First-principles data

formula & space group & case & functional & result \\
\hline
RbKCd$_2$F$_6$ & No. 225 & - & GGA-PBE & volume per atom 18 Å³/atom \\
Sb4Se5S & - & sheet, +1.6% uniaxial strain in its plane, at right angles to a shortest lattice vector & GGA-PBEsol & conduction band minimum below the vacuum level 4.8 eV \\